Calculated properties

- pyrite-type RuS2, under 6 GPa: B3LYP calculated bandgap 2.2 eV; vs lab value: RuS2 (pyrite, Pa-3) at ambient pressure: band gap = 1.3 eV (indirect, approximate, optical absorption)
- SnTiS4 (P2/m): PBE+D3(BJ) calculated bandgap 0.0 eV